At the HSE06 level, Ta$_2$GdLaO$_8$ (space group #3) (1/1 superlattice) shows a max. atomic spin moment m$_s$ of 6.845 Bohr magnetons. According to v2-sregTM, Ag$_4$Au$_2$PtNi (space group #7) (2/2 superlattice) has a magnetization M of 0.07 Bohr magnetons per atom. According to HSE06, CuCa$_2$LiO$_4$ (space group #123) has an average volume per atom of 11.5 Å^3/atom. At the GW (G0W0 from r2SCAN) level, B1 CaO shows a computed band gap of 6.08 eV. In experiments on it, the band gap is 6.9 eV (direct, optical). At the rSCAN level, MgSr$_2$H$_6$ (space group #164) (remark: doubtful) shows a m$_h$* (harmonic average over directions) of 0.559 m0. At the LDA level, Bi$_2$Zn$_2$Cd (space group #164) (remark: doubtful: it includes the strain energy of another functional's geometry) shows a formation energy per atom of 0.16 eV per atom. At the MACE-MPA-0 (machine-learned potential) level, Ag$_2$AuPt (space group #166) (1/1 superlattice) shows a bulk modulus B$_0$ of 131 GPa. According to HSE06, HgBeGe$_2$As$_4$ (space group #82) has a formation energy per atom of -0.12 eV per atom. According to r2SCAN+D3(BJ)-ATM, ordered Zr$_{0.5}$Ti$_{0.5}$Nb$_2$Cd (space group #47) (2/2 superlattice) has an average volume per atom of 18.6 Å^3/atom. According to MS-PBEl, BiNbTi (space group #129) has a computed band gap of 0.00 eV. At the HSE06+D3(BJ) level, a two-dimensional crystal of TaSe$_2$ (2L, parallel orientation, Se eclipsing Se) shows a density of electronic states g(E) within roughly 0.2 eV on either side of the Fermi level of 0.472 states/eV per atom. According to PBEsol, Ni$_4$Pt$_2$FeMn (space group #115) (2/2 superlattice) has a magnetization M of 0.99 Bohr magnetons per atom.